Compound & Symmetry & System & Theory & Result \\
\hline
Nb$_4$Mo$_2$C$_3$ & P3m1 & - & DFT (r2SCAN) & calculated density 8.169 g/cm^3; mean distance to the closest neighbouring atom 2.160 angstrom; cell parameter a 3.112 angstrom; unit-cell edge length c 14.53 angstrom; mean distance between the niobium site and the 3 closest atoms 2.186 angstrom \\
Cu$_2$ZnSiS$_2$Se$_2$ & P1 & - & DFT (r2SCAN) & calculated density 4.722 g/cm^3; mean distance to the closest neighbouring atom 2.247 angstrom; cell parameter a 5.410 angstrom; length of lattice vector b 5.411 angstrom; unit-cell edge length c 6.525 angstrom; mean distance between the silicon site and the 4 closest atoms 2.228 angstrom \\
Sb$_4$SSe$_5$ & C2/m & - & DFT (r2SCAN) & calculated density 5.205 g/cm^3; mean distance to the closest neighbouring atom 2.649 angstrom; cell parameter a 18.44 angstrom; length of lattice vector b 4.050 angstrom; unit-cell edge length c 7.949 angstrom; β (conventional cell) 100.8 deg \\
Cd$_3$Be$_2$SSe$_4$ & R3m & - & DFT (r2SCAN) & calculated density 4.999 g/cm^3; mean distance to the closest neighbouring atom 2.394 angstrom; cell parameter a 4.001 angstrom; unit-cell edge length c 50.56 angstrom; mean distance between the beryllium site and the 4 closest atoms 2.353 angstrom \\
InGa$_4$Al$_2$N$_7$ & R3m & - & DFT (r2SCAN) & calculated density 5.529 g/cm^3; mean distance to the closest neighbouring atom 1.935 angstrom; cell parameter a 3.203 angstrom; unit-cell edge length c 55.33 angstrom; mean distance between the nitrogen site and the 4 closest atoms 1.968 angstrom \\
WRu & Pmma & - & DFT-PBEsol & calculated density 16.27 g/cm^3; mean distance to the closest neighbouring atom 2.673 angstrom; cell parameter a 4.389 angstrom; length of lattice vector b 2.808 angstrom; unit-cell edge length c 4.718 angstrom; mean distance between the ruthenium site and the 12 closest atoms 2.743 angstrom \\
A15 Mo$_3$Pt & - & (001)-plane biaxial strain: +2% & DFT (r2SCAN) & calculated density 12.56 g/cm^3; mean distance to the closest neighbouring atom 2.569 angstrom; shortest Mo–neighbor distance in the first coordination shell 2.464 angstrom; maximum distance from Mo to its first-shell neighbors 3.107 angstrom; ε$_⊥$ (normal to the (001) plane) -1.252 % \\
Ni$_5$In$_2$Sn & I4/mmm & - & DFT (r2SCAN) & calculated density 9.532 g/cm^3; mean distance to the closest neighbouring atom 2.630 angstrom; cell parameter a 6.181 angstrom; unit-cell edge length c 5.854 angstrom; mean distance between the nickel site and the 10 closest atoms 2.689 angstrom \\
CoNiAs & Pnma & - & DFT (r2SCAN) & calculated density 8.891 g/cm^3; mean distance to the closest neighbouring atom 2.265 angstrom; cell parameter a 6.059 angstrom; length of lattice vector b 3.498 angstrom; unit-cell edge length c 6.788 angstrom; shortest Ni–X distance (X any atom) 2.370 angstrom \\
MgHg$_2$Se$_3$ & Cc & - & DFT (r2SCAN) & calculated density 6.449 g/cm^3; mean distance to the closest neighbouring atom 2.607 angstrom; cell parameter a 7.470 angstrom; length of lattice vector b 12.93 angstrom; unit-cell edge length c 7.498 angstrom; β (conventional cell) 109.6 deg \\
Zr3Cr2Cu & Cmmm & - & DFT (r2SCAN) & calculated density 6.711 g/cm^3; mean distance to the closest neighbouring atom 2.837 angstrom; cell parameter a 4.738 angstrom; length of lattice vector b 14.29 angstrom; unit-cell edge length c 3.224 angstrom; mean distance between the chromium site and the 8 closest atoms 2.888 angstrom \\
HfSTe & R-3m & - & rev-vdW-DF2 & calculated density 7.128 g/cm^3; mean distance to the closest neighbouring atom 2.655 angstrom; cell parameter a 3.768 angstrom; unit-cell edge length c 38.45 angstrom; mean distance between the hafnium site and the 3 closest atoms 2.536 angstrom \\